Computed values

[r²SCAN] Ga2AsBi (I-42d), at 1.5 GPa: atomic volume = 26.3 A^3/atom
[RS-DDH] Ca2Sr2Sb2S (I4/mmm), +6.75% shear strain between [001] and [110]: calculated energy band gap = 1.28 eV